| Formula | Case | Functional | Remark | Result |
|---|---|---|---|---|
| adsorbate-free Mo(110) | band of the N-C stretch of CH2 bonded to two Mo and N (mixed with the N-C stretch of CH3 bonded to N; one mode per cell) at the reacting site after the step NMe2* → MeN=CH2* + H* (earlier: NMe2 is adsorbed alone), supercell cross-section 1.1 nm² | DFT-PBEsol | not checked against measurements; the product may have lower forms | IR intensity per cell with the field normal to the surface 2.5 km/mol |
| bare monoclinic HfO2(-111) | band of the symmetric Si-Cl stretch of Cl bonded to Si (mixed with the Si-Cl stretch of Cl bonded to Hf and Si; one mode per cell) at the reacting site after the step SiCl4 → SiCl3* + Cl*, 1.3 nm² cell | DFT-PBEsol | not checked against measurements; the product may have lower forms; rough, from few k-points | IR band intensity per simulation cell (sum over both field directions parallel to the surface) 220 km/mol |
| adsorbate-free Rh(111) | band of the skeletal bend at CH bonded to two C and Rh (mixed with the skeletal bend at Rh bonded to two C and 9 Rh; the highest in wavenumber of 3 such; one mode per cell) at the reacting site before the step C5H5* + H* → CpH (earlier: CpH dissociates at a bond to H), supercell cross-section 1.0 nm² | r2SCAN+rVV10 | not checked against measurements | IR intensity per cell with the field normal to the surface 0.0 km/mol |
| bare Ir(111) | band of the antisymmetric C-H stretch of CH3 bonded to Pt (6 modes per cell) at the reacting site after the step Pt(MeCp)Me3 → C9H15Pt* + H* (Pt(MeCp)Me3 dissociates at a C-H bond of the ring's methyl), 1.0 nm² cell | r2SCAN+rVV10 | not checked against measurements; the product may have lower forms | IR intensity per cell with the field normal to the surface 42 km/mol |
| adsorbate-free Cu(111) | band of the symmetric Mo-O stretch of O bonded to Cu and Mo (one mode per cell) at the reacting site after the step MoO2Cl2 → MoO2Cl* + Cl*, supercell cross-section 0.9 nm² | DFT-PBEsol | not checked against measurements; the product may have lower forms | IR intensity per cell with the field normal to the surface 3.0 km/mol |
| Q³ α-cristobalite SiO2(101) surface (4.9 SiOH nm⁻²) | band of the Si-O stretch of OH bonded to Hf and Si (one mode per cell) at the reacting site after the step Hf-O-H* + GaMe3 → Hf-O-GaMe2* + CH4 (earlier: HfCl4 binds at O-H and loses Cl as HCl, then H2O replaces the grafted group's Cl with OH, releasing HCl (three times)), supercell cross-section 1.6 nm² | r2SCAN+rVV10 | not checked against measurements; the product may have lower forms | IR intensity per cell with the field normal to the surface 33 km/mol |
| clean β-Si3N4(0001) surface | band of the N-C stretch of CH2 bonded to C and N (mixed with the N-C stretch of CH3 bonded to N; the highest in wavenumber of 4 such; one mode per cell) at the reacting site after the step Hf(NEtMe)4 → Hf(NEtMe)3* + NEtMe*, supercell cross-section 1.5 nm² | rev-vdW-DF2 | not checked against measurements; the product may have lower forms | IR intensity per cell with the field normal to the surface 0.2 km/mol |
| hydroxyl-covered (0001) face of alpha-Al2O3 with 15.3 bridged OH groups/nm² | band of the bend of OH bonded to two Al (mixed with the rock of CH3 bonded to Si; the 3rd highest in wavenumber of 3 such; 3 modes per cell) at the reacting site before the step O-SiMe3* + AlMe3 → O-AlMe2* + SiMe4 (earlier: SiMe3(NMe2) binds at O-H and loses NMe2 as HNMe2), supercell cross-section 1.4 nm² | DFT-PBEsol | not checked against measurements | IR intensity per cell with the field normal to the surface 32 km/mol |